Task: estimate the r2SCAN+U result for orthorhombic SrLaTiO₄ [Fmm2, #42].
Answer: calculated band gap 0.55 eV

Q: What does r2SCAN+U give for orthorhombic CrWO₄ [Cmmm, #65]?
A: The calculated band gap is 1.59 eV.